the aqueous cleavage of the Ti-O bond of Ti(OH)2F-OTi(OH)3 (a cluster model of TiO2) by water, 3 further explicit waters, in pure water, hydrolysis
functional: ωB97M-V/SMD//B3LYP-D4
remark: this method missed its lab check; the metal has fewer neighbors than in many solids, so may react far more easily than its film; the metal may hold too few waters; ωB97M-V's barriers on metals are below measured ones; forms with a further bridge, which can be much lower, were left out
overall free-energy barrier ΔG‡ (25 °C, largest climb from the reactants or any earlier minimum): 41.9 kJ mol⁻¹
log10 k (Eyring, per bond, k in s⁻¹, 25 °C, pure water): 5.5